Simulation summary

| Crystal | Case | Functional | Remark | Result |
|---|---|---|---|---|
| Ni_6/β-Si3N4(0001) (bare surface) | most stable three-dimensional or standing geometry | r²SCAN+rVV10 | the surface is metastable, as it has a lower form | shortest Ni-Ni distance within the cluster 2.28 Å; shortest distance to a surface N atom 1.87 Å; net Bader charge on the cluster 1.78 e; net Hirshfeld spin moment on the cluster 5.6 μB; adhesion energy against the free cluster frozen in this shape (positive if bound) 17.35 eV |
| adsorbed nickel cluster of 6 atoms on clean MgO(100) | most stable three-dimensional or standing geometry | r²SCAN+rVV10 | - | shortest Ni-Ni distance within the cluster 2.27 Å; shortest distance to a surface O atom 1.96 Å; net Bader charge on the cluster -0.45 e; net Hirshfeld spin moment on the cluster 4.3 μB; adhesion energy against the free cluster frozen in this shape (positive if bound) 4.43 eV |
| cluster of 5 Ni atoms on Ru(0001) | most stable horizontal arrangement | r²SCAN+rVV10 | the program warned about an electronic state | shortest Ni-Ni distance within the cluster 2.42 Å; shortest distance to a surface Ru atom 2.38 Å; net Bader charge on the cluster 0.10 e; net Hirshfeld spin moment on the cluster 3.6 μB; adhesion energy against the free cluster frozen in this shape (positive if bound) 12.53 eV |
| a 3-atom Ni cluster on graphene | lowest heaped or upright form | r²SCAN+rVV10 | - | shortest Ni-Ni distance within the cluster 2.23 Å; shortest distance to a surface C atom 2.03 Å; net Bader charge on the cluster 0.45 e; net Hirshfeld spin moment on the cluster 2.1 μB; adhesion energy against the free cluster frozen in this shape (positive if bound) 2.27 eV |
| Ni_2 cluster on the bare buckled-dimer Ge(100) surface in its p(2×2) cell | lowest-energy structure found, surface reactions included | r²SCAN+rVV10 | an atom lies within the surface; it reacts with the surface, and a lower structure may well be missing | shortest Ni-Ni distance within the cluster 2.50 Å; shortest distance to a surface Ge atom 2.21 Å; net Bader charge on the cluster -0.40 e; net Hirshfeld spin moment on the cluster 0.0 μB; adhesion energy against the free cluster frozen in this shape (positive if bound) 7.12 eV |
| cluster of 2 Ni atoms on W(110) | most stable horizontal arrangement | r²SCAN+rVV10 | - | shortest Ni-Ni distance within the cluster 2.48 Å; shortest distance to a surface W atom 2.39 Å; net Bader charge on the cluster -0.75 e; net Hirshfeld spin moment on the cluster 0.0 μB; adhesion energy against the free cluster frozen in this shape (positive if bound) 7.94 eV |
| a 4-atom Ni cluster on Al(111) | lowest flat-lying form | r²SCAN+rVV10 | - | shortest Ni-Ni distance within the cluster 2.35 Å; shortest distance to a surface Al atom 2.24 Å; net Hirshfeld spin moment on the cluster 0.0 μB; adhesion energy against the free cluster frozen in this shape (positive if bound) 10.33 eV |
| a 5-atom Ni cluster on Co(0001) | lowest flat-lying form | RPBE | - | shortest Ni-Ni distance within the cluster 2.44 Å; shortest distance to a surface Co atom 2.36 Å; net Bader charge on the cluster -0.25 e; net Hirshfeld spin moment on the cluster 4.4 μB; adhesion energy against the free cluster frozen in this shape (positive if bound) 9.12 eV |